compound; system; functional; remark; Si 2p core-level binding energy referenced to the a-InGa3Zn2O8 VBM (calibrated against one experimental line) [eV]
amorphous HfO2 on amorphous InGa3Zn2O8; "added Si atom (bonded to 4 O at 1.62 to 1.66 Å; 3.0 Å into the amorphous InGa3Zn2O8 from the interface) at Si on Ga's site with added H (charge +2; 1.8 Å into the amorphous InGa3Zn2O8 from the interface) in a stack"; HSE06 ΔSCF; "atoms' shifts narrowly missed their lab check; one small model of the interface; includes a wider rearrangement of the stack"; 100.01